[r2SCAN+rVV10] AuGa4S7 (space group Pmn2_1, orthorhombic): calculated band gap = 0.17 eV
[HSE06] O6RuSr3 (space group P2_1/c, monoclinic): calculated band gap = 1.11 eV
[HSE06] BrCo2H3O3 (space group C2/m, monoclinic): calculated band gap = 4.30 eV
[r2SCAN+rVV10] Br4K2Pt (space group P4/mmm, tetragonal): calculated band gap = 1.65 eV
[HSE06] Au2Pt (space group C2/m, monoclinic): calculated band gap = 0.00 eV
[HSE06] Bi2O2S (space group P-3m1): calculated band gap = 2.37 eV
[HSE06] CeCr(BO3)2 (space group R-3): calculated band gap = 3.64 eV
[GW (G₀W₀@r2SCAN)] Cu3O4P (space group P-3m1, trigonal): calculated band gap = 1.85 eV
[HSE06] CaFe2(PO4)2 (space group C2/c): calculated band gap = 3.83 eV
[HSE06] Ge6N8Ra (space group Imm2, orthorhombic): calculated band gap = 4.22 eV
[HSE06] Cl6CsErPb (space group P312, trigonal) (remark: 4f levels left out): calculated band gap = 5.54 eV
[GW (G₀W₀@r2SCAN)] BPSi2 (space group I-42d, tetragonal): calculated band gap = 1.07 eV
[r²SCAN] Al3Pt4SiSr2 (space group P-4m2, tetragonal): calculated band gap = 0.00 eV
[HSE06] Cu2NiGeO4 (space group Fmm2): calculated band gap = 0.55 eV
[r²SCAN] BaSrZn2Ge2 (space group P-3m1): calculated band gap = 0.00 eV
[HSE06] BaCeS3 (space group Pnma, orthorhombic): calculated band gap = 2.16 eV